Simulation summary

AlEr₃C (Pm3̄m) was studied in DFT (r2SCAN), where its dNN(Er–C) equals 2.40 angstrom and its dNN(Er–Al) equals 3.40 angstrom. MoW₅Nb₆ (Immm) was studied in DFT (r2SCAN), where its dNN(Nb–Mo) equals 2.79 angstrom and its dNN(Nb–W) equals 2.79 angstrom. Within r2SCAN+rVV10, CdCs₆Br₈ (Fm3̄m) is found to have a dNN(Cd–Br) of 2.83 angstrom and a dNN(Cs–Br) of 3.54 angstrom. Within r2SCAN+rVV10, SnBi2Sb (R-3m) is found to have a dNN(Sn–Bi) of 3.14 angstrom and a dNN(Bi–Sb) of 3.16 angstrom. Al₅CuTe₈ (F4̄3m) was studied in r2SCAN+rVV10, where its dNN(Cu–Te) equals 2.57 angstrom and its dNN(Al–Te) equals 2.65 angstrom. Within r2SCAN+U, CoBi₂O₆ (P321) is found to have a dNN(Co–O) of 1.89 angstrom and a dNN(Bi–O) of 2.10 angstrom. ZnCoRhO4 (Imma) was studied in r2SCAN+U, where its dNN(Co–O) equals 1.91 angstrom, its dNN(Zn–O) equals 1.96 angstrom and its dNN(Rh–O) equals 2.02 angstrom. Within r2SCAN+rVV10, IrSrSb₂ (Cmcm) is found to have a dNN(Ir–Sb) of 2.57 angstrom and a dNN(Sr–Sb) of 3.45 angstrom. Within DFT (r2SCAN), AgLaAsO (P4/nmm) is found to have a dNN(La–O) of 2.39 angstrom and a dNN(Ag–As) of 2.66 angstrom. Al₃Ir₂Y (P6/mmm) was studied in DFT (r2SCAN), where its dNN(Ir–Al) equals 2.56 angstrom and its dNN(Y–Ir) equals 3.11 angstrom. Within r2SCAN+rVV10, MnSrBaS₃ (Cmcm) is found to have a dNN(Mn–S) of 2.36 angstrom, a dNN(Sr–S) of 2.95 angstrom and a dNN(Ba–S) of 3.21 angstrom. Within r2SCAN+rVV10, SnP2O6 (P21/c) is found to have a dNN(P–O) of 1.48 angstrom and a dNN(Sn–O) of 2.15 angstrom. Co₂NaTeO₆ (R3) was studied in r2SCAN+U, where its dNN(Co–O) equals 1.91 angstrom, its dNN(Te–O) equals 1.93 angstrom and its dNN(Na–O) equals 2.20 angstrom. WTmO₄Br (P1̄) was studied in DFT (r2SCAN), where its dNN(W–O) equals 1.76 angstrom, its dNN(Tm–O) equals 2.19 angstrom and its dNN(Tm–Br) equals 2.86 angstrom. Within DFT (r2SCAN), Ga₄Pt₃MnSr₂ (P4̄m2) is found to have a dNN(Pt–Ga) of 2.55 angstrom, a dNN(Mn–Ga) of 2.59 angstrom and a dNN(Sr–Ga) of 3.30 angstrom. Within r2SCAN+rVV10, PaCu₂Cs₂S₄ (C2/m) is found to have a dNN(Cu–S) of 2.32 angstrom, a dNN(Pa–S) of 2.71 angstrom and a dNN(Cs–S) of 3.42 angstrom.